DFT results

DFT (PBEsol) predicts that the point defect Al_Hf in monoclinic HfO2 [P2_1/c] (charge +1) (remark: rough, as a distortion around the defect is nearly unstable) has a stretching force constant between Al and O (the 7th nearest O) of 0.8 eV/Å².
transition-state theory on rev-vdW-DF2//r2SCAN+rVV10 (no better than guessing on published processes) gives the initial uptake of tricarbonyl(cycloheptatriene)molybdenum after the inhibitor butanal (100 Pa; a layer with a one-molecule gap in each cell wherever it stays) on bare Mo(110) vs. amorphous Si3N4, NH2 and NH densities 4.3 and 4.3 nm⁻² (precursor at 10 Pa) (remark: this method missed its lab check on sticking probabilities; first steps on ideal surfaces, not a film's selectivity; one patch of a glass that a learned potential made; the slab has a lower form; this approach missed its lab check on selectivity; uptake on Mo(110) is rough) a log10 of the uptake rate on Mo(110) over that on Si3N4 (150 °C) of -21.7, a log10 of the uptake rate on Mo(110) over that on Si3N4 (250 °C) of -18.1 and a log10 of the uptake rate on Mo(110) over that on Si3N4 (350 °C) of -15.6.
ωB97M-V//ωB97X-D3(BJ) gives the gas-phase dissociation GaMe(OH2)⁺ → Ga(OH2) + CH3⁺ (remark: not checked against measurements) a dissociation energy at 0 K of 5.45 eV.
a collision-limit estimate on CCSD(T)//PBE0-D3(BJ) predicts that the gas-phase reaction [Pb(OEt)2]2 → 2 Pb(OEt)2 (remark: not checked against measurements) has a log10 of an upper bound on the high-pressure rate constant in s⁻¹ (200 °C) of 0.0, a log10 of an upper bound on the high-pressure rate constant in s⁻¹ (300 °C) of 3.4 and a log10 of an upper bound on the high-pressure rate constant in s⁻¹ (400 °C) of 5.8.
DFT (r2SCAN) gives F on As's site in CuAu-ordered GaAlAs2 [P-4m2] (an ordered alloy) a distance from the F atom to its nearest neighbour, Al (charge +2) of 1.89 Å, a displacement of the F atom from the lattice site (charge +2) of 0.93 Å, a distance from the F atom to its nearest neighbour, Al (charge 0) of 1.87 Å, a displacement of the F atom from the lattice site (charge 0) of 1.29 Å, a distance from the F atom to its nearest neighbour, Al (charge -2) of 1.77 Å and a displacement of the F atom from the lattice site (charge -2) of 1.39 Å.
scalar-relativistic Hartree-Fock gives a single gas-phase pair of neutral Na and S atoms (lowest electronic state found, relative to the separate atoms) (remark: not checked against measurements) an interaction energy (0.4 Å apart) of 853.6 eV, an interaction energy (0.45 Å apart) of 656.3 eV, an interaction energy (0.5 Å apart) of 507.7 eV, an interaction energy (0.6 Å apart) of 286.0 eV, an interaction energy (0.7 Å apart) of 165.8 eV and an interaction energy (0.8 Å apart) of 101.0 eV.
r2SCAN+rVV10//rev-vdW-DF2 gives adsorbed Co(CO)3 on Co/Si-terminated CoSi2(110) (remark: the same calculation in rev-vdW-DF2 missed its lab check) a formation energy (against Co(s), CH4(g), H2O(g) and H2(g)) of 4.51 eV.
DFT (r2SCAN) gives an H atom (of a hydroxyl; nearest O at 0.984 and 1.92 Å; its O has In at 2.16 Å (which has 6 O), In at 2.30 Å (6 O)) at interstitial H (charge -1; as a hydroxyl; nearest metals Zn at 2.2 Å, In at 2.6 Å, Zn at 2.9 Å, In at 3.1 Å and In at 3.1 Å) in amorphous InZnO_x (In/Zn = 2/1) (remark: such values missed their lab check, which had only other elements; a learned potential made the glass; the structure isn't a minimum in HSE06; it may ionize in a larger cell; metals trap two of the electrons, and in HSE06 such forms are almost never as stable as charge +1; includes a lasting rearrangement of the glass) a quadrupole coupling C_Q of ²H of 0.237 MHz and a field-gradient asymmetry η of 0.07.
B3LYP-D4/C-PCM gives the second transition state in the aqueous cleavage of the Si-N bond of Si(NH2)-NH at a corner of the cage Si4(NH)6, whose other corners bear H (a cluster model of silicon nitride) by water (3 further explicit waters, in pure water, associative path; at this point: Si-N breaks) a Si-N distance (bond to the leaving group) of 2.320 Å and a magnitude of the imaginary frequency of 171 cm-1.
r2SCAN-D4/SMD//B3LYP-D4 with no outer waters predicts that the aqueous conversion of [Cu(C3H3NS)(H2O)5]²⁺ (octahedral, doublet, ligand bound by 1 ring N) to [Cu(C3H3NS)(H2O)4]²⁺ (square pyramidal, doublet, ligand bound by 1 ring N) (balanced by liquid water; ligand, in any protonation state: thiazole) (remark: not checked against measurements) has a standard Gibbs energy change at 25 °C of 1.6 kJ/mol.
rev-vdW-DF2 predicts that an ordered monolayer of the phosphonic acid C11H25O3P (R-PO(OH)2 → RPO3H* + H*, R = undecyl, H* on a surface anion) on uncoated Cu2O(111) substrate (4.84 molecules per nm², 3 per cell) (remark: a non-stoichiometric surface may be more stable; not every molecule is bonded to the surface; protons moved, so the layer isn't quite the equation's product; includes a rearrangement of the surface) has a number of gauche bonds in the tails of 0 per cell, a mean number of bonds to the surface of 0.67 per molecule and a mean bond length from the molecule's O to the surface's Cu of 1.88 Å.
LAK ΔSCF on r2SCAN geometries gives an O atom (neighbours Zn at 1.90 Å (which has 4 O), Zn at 1.95 Å (4 O), In at 2.09 Å (5 O), Zn at 2.09 Å (5 O); 3.29 Å from the defect) at an O vacancy (charge 0; the missing O was bonded to 1 In, 1 Ga and 1 Zn; nearest metals Ga at 1.6 Å, In at 2.4 Å, Zn at 2.5 Å, Zn at 2.8 Å and In at 3.0 Å) in amorphous InGaZnO4 (cooled at 270 K/ps) (remark: not checked against measurements; a learned potential made the glass; it may ionize in a larger cell) a core-level O 1s binding-energy shift (relative to its element's mean in the defect-free film) of -0.51 eV.
r2SCAN with HSE06 band edges gives the point defect Pd_i in AlN (remark: a lower state may be missing; a charge may not be stable) a highest stable charge of 4 e and a lowest stable charge of -2 e.
DFT (r2SCAN) gives a vacancy of Si next to interstitial H in α-quartz SiO2 [P3221] (charge +1, C1 symmetry, local vibrational mode: the highest of 3 found about its light atoms, mainly a stretch of O-H) (remark: further local modes may be missing; may depend on the cell's size and k-points) a harmonic wavenumber of 3806 cm-1, a harmonic wavenumber (D in place of the defect's H) of 2772 cm-1 and a harmonic wavenumber (¹⁸O in place of ¹⁶O at an O 0.96 Å from the defect's H) of 3794 cm-1.
G₀W₀@r2SCAN + r2SCAN relaxation energies predicts that the point defect Ba_Ga in GaAs (remark: spin-orbit coupling matters here, and is left out; not converged with the cell's size; not checked against measurements) has a transition level above valence band (0/-1) of 0.67 eV.
r2SCAN+rVV10 predicts that tetrakis(ethylmethylamido)hafnium adsorbed on pristine Cu(111) (1.48 nm² cell) has a change in the cell's dipole moment on adsorption (positive if its positive end points outward) of 1.13 e Å, a change in work function on adsorption of -1.37 eV, a zero-point correction to the adsorption energy of 0.04 eV and a harmonic entropy of adsorption (250 °C, 1 bar) of -265 J/(mol K).